DFT results

1. Σ99 (557)[1-10] symmetric tilt grain boundary in rock-salt MgO: DFT-r2SCAN shortest Mg–Mg interatomic distance 2.55 angstrom, d_min(Mg-O) 1.95 angstrom, shortest O–O interatomic distance 2.60 angstrom